DFT results

According to B2GP-PLYP-D3(BJ)//ωB97X-D3(BJ), the gas-phase dissociative ionization e⁻ + MoCpCl(CO)2 → MoCpCl(CO) + CO⁺ + 2 e⁻ (remark: not checked against measurements; a ground state's spin is unsure) has a thermochemical reaction threshold ΔE(0 K) of 15.81 eV.

According to rev-vdW-DF2//r2SCAN+rVV10, the reaction [S]* + Si2Cl6 → Cl* + [S]Si(SiCl3)Cl2* at a full inhibitor layer of butanethiol (bound by BuSH → C4H9* + S* + ½ H2; 2.7 per nm²) on pristine W(110) (surface cell area 1.48 nm²) (remark: not checked against measurements; an unconfirmed saddle) has an energy of the transition state with respect to the separated reactants of 0.33 eV and a transition-state energy relative to the adsorbed state of 0.94 eV.

At the PBE0-D3(BJ)/SMD//B3LYP-D4 level, the aqueous oxidation of the Ge-H bond of GeH(GeH3)2-H (a cluster model of germanium) by H2O2 (3 further explicit waters, etchant at 1 mol/L, one-step oxidation) (remark: this method missed its lab check; B3LYP-D4 and ωB97M-V disagree, so the saddle may be misplaced; ωB97M-V's barriers for Ge and SiGe are far above those from measured etch rates) shows a Gibbs free energy barrier at 25 °C (largest rise from the reactants or any preceding minimum) of 123.5 kJ mol⁻¹ and a log10(k_Eyring/s⁻¹) per bond at 25 °C with 1 mol/L etchant of -8.9.

According to PBEsol on r2SCAN+rVV10 geometries, perovskite-type SrTiO3 in which barium replaces 1 of the strontium atoms in 4 formula units ((001) film at -3% biaxial strain, space group Cmm2, pseudocubic axes a ≤ b) (remark: not checked against measurements; for one orientation of the dopants) has a ⟨Z*aa⟩ of Ti of 7.17 e, an average Ti Born charge Z* parallel to b of 7.04 e, a mean titanium Born dynamical charge along c of 5.29 e, a ⟨Z*aa⟩ of O of -3.25 e, an average O Born charge Z* parallel to b of -3.21 e and a mean oxygen Born dynamical charge along c of -2.67 e.